Simulation summary

Formula; Space group; Case; Functional; Remark; Result; observed
ReMoS2Te2; P3m1, No. 156; -; r2SCAN; -; theoretical bandgap energy 0.0 eV; -
Zn2SnGeN4; Pc, No. 7; (010) plane strained biaxially by -0.5%; PBE; -; theoretical min. direct gap 0.705 eV; -
B8 beryllium sulfide; -; -; PBEsol; -; heat of formation -0.7 eV atom⁻¹; BeS (F-43m): formation enthalpy = -233.9 kJ/mol (298 K)
alpha-quartz GeO2; P3221; -; PBE; doubtful; directionally averaged hole effective mass (harmonic mean) 4.635 m0; -